Simulation summary

Crystal, Symmetry, System, Theory, Remark, Result, measured
Fe2Co, "Cmme, #67", "(110)-oriented surface, 5.8 Å thick", GGA-PBE, -, net moment 2.43 μB/atom, -
PtTe2, P-3m1, -, LDA, -, lattice constant a 4.012 Å; lattice constant c 5.044 Å; density 10.63 g/cm³; mean distance to the nearest neighbour 2.673 Å; shortest distance between two atoms 2.673 Å, "a = 4.026, c = 5.221 Å (Cd(OH)2 type, 293 K, X-ray powder diffraction), density 9.8 g/cm³ (CdI2 type, single crystal, slightly Pt-deficient, trace S, hydrostatic weighing)"
CdZnNCl, "R3m, #160", "(11-20)-oriented surface, 3.5 Å thick", GGA-PBEsol, -, mean distance to the nearest neighbour 2.052 Å; distance between the film's outermost nuclei 2.021 Å; shortest distance between two atoms 1.830 Å, -
KAuS, "Cmcm, #63", "(100)-oriented surface, 9.4 Å thick", WC, -, electron affinity 2.19 eV, -
In4AlAs5, I-4m2, "(100) surface, 4.3 Å film", PET-OMat-S+D3(BJ) (machine-learned potential), -, surface energy 0.61 J/m2, -
rutile manganese(II) fluoride, "P4_2/mnm, #136", "Fe incorporated on the Mn sublattice, substituted fraction x = 1/8", GGA-PBEsol, -, net spin moment of the cell 1 μB; largest spin moment on one atom 4.415 μB, -
MnCo, P4/mmm, -, GGA-PBE, doubtful: the cell and its end members may not have kept one structure, energy of mixing from Mn and Co in the Fm-3m structure 18.76 meV/atom, -
TaNbCN, R3m, "neutral O interstitial, 28-atom cell", GGA-PBEsol, -, density of states within about 0.4 eV of the Fermi level 0.306 states/eV per atom, -
SiSn, I-4m2, "B substituting for Si (next to 4 Si), 16.7% B", PBEsol+D3, -, density of states within about 0.4 eV of the Fermi level 0.214 states/eV per atom, -
NbMoAl10, R-3, -, PET-OMat-S (machine-learned potential), -, bulk modulus 105 GPa, -
WIr, -, "(100) slab, with a thickness of about 11 Å", GGA-PBEsol, -, lattice constant a 2.761 Å; lattice constant b 4.811 Å; mean distance to the nearest neighbour 2.655 Å; height between the outermost atoms 8.778 Å, -
ordered Sr0.5Ca1.5HgSn, "P-4m2, #115", -, GGA-PBE, -, energy of formation -0.66 eV/atom, -
MoSi2-type Hf2Cu, I4/mmm, "neutral Cu-on-Hf antisite, under -1% of biaxial strain in the (001) plane, 27-atom cell", GGA-PBEsol, -, density of states within about 0.4 eV of the Fermi level 0.701 states/eV per atom, -
AgTeSe2, "I4/mmm, #139", -, MACE-MPA-0 (machine-learned potential), -, energy of formation -0.02 eV/atom, -
magnesium tin nitride (MgSnN2), "P-6m2, #187", "neutral N vacancy (next to 2 Mg and 3 Sn), supercell of 32 atoms", LDA, doubtful, density of states within about 0.4 eV of the Fermi level 0.097 states/eV per atom, -
Hf4Zr2TiIrSi8, "Pm, #6", -, AM05, -, density of states within about 0.4 eV of the Fermi level 0.417 states/eV per atom, -